Compound & Symmetry & Case & Method & Remark & Substitution energy [eV] \\
\hline
monoclinic Al$_5$Sb$_3$Te$_3$ & Pm & Br-for-Te substitution (Br$_\text{Te}$) (2-fold site), 1 in 9 & HSE06 hybrid DFT & doubtful: it includes the strain energy of another functional's geometry & 0.4 \\
orthorhombic CuPt$_3$La$_4$ & Pmm2 & Al-for-Pt substitution (Al$_\text{Pt}$) (site 3 of 3), 1 in 12 & BEEF-vdW & doubtful: it includes the strain energy of another functional's geometry & 1.9 \\
orthorhombic copper germanium sulfide (Cu$_2$GeS$_3$) & Imm2 & Pb-for-Cu substitution (Pb$_\text{Cu}$), 1 in 10 & PET-MAD-S 1.6 (machine-learned potential) & - & 1.2 \\
tetragonal NiPtFe$_2$N & P4/mmm & Co-for-Ni substitution (Co$_\text{Ni}$), 1 in 6 & r2SCAN meta-GGA & - & 0.0 \\
B2 AlIr & - & Co-for-Ir substitution (Co$_\text{Ir}$), 1 in 16 & DFT (PBEsol) & - & 0.5 \\
tetragonal NiRuCa$_2$Ge$_2$ & P$\bar{4}$m2 & Ir-for-Ru substitution (Ir$_\text{Ru}$), 1 in 4 & HSE06 hybrid DFT & doubtful: it includes the strain energy of another functional's geometry & -0.2 \\
triclinic ordered RbSbS$_{0.5}$Se$_{1.5}$ & P1 & Cl-for-Se substitution (Cl$_\text{Se}$) (site 2 of 3), 1 in 12 & r²SCAN+D3(BJ) & doubtful: it includes the strain energy of another functional's geometry & -0.8 \\
trigonal ZnHgCdTe$_3$ & P3m1 & In-for-Zn substitution (In$_\text{Zn}$) (site 2 of 2), 1 in 8 & DFT (PBEsol) & doubtful & 0.6 \\
tetragonal AgCoRu$_6$ & P4/mmm & Au-for-Co substitution (Au$_\text{Co}$), 1 in 4 & PET-OMat-S (machine-learned potential) & - & 1.1 \\
cubic Co$_7$Ti$_4$Ge$_6$ & Im$\bar{3}$m & Sn-for-Ge substitution (Sn$_\text{Ge}$), 1 in 12 & DFT (PBEsol) & - & 1.2 \\
triclinic PbIn$_2$Cl$_2$Br$_2$ & P$\bar{1}$ & Sn-for-Pb substitution (Sn$_\text{Pb}$), 1 in 5 & rVV10 & - & 0.3 \\
LiBr & P42/mnm & Se substituting for Br, 1 in 16 & BEEF-vdW & doubtful: it includes the strain energy of another functional's geometry & 2.8 \\